Computed values

[HSE12] HfRh2Ni in P4/mmm, #123: calculated electronic band gap = 0.00 eV
[M06-2X] Y2ScInN4 in P4/mmm, #123, -1.5% biaxial strain in the (001) plane: calculated electronic band gap = 4.11 eV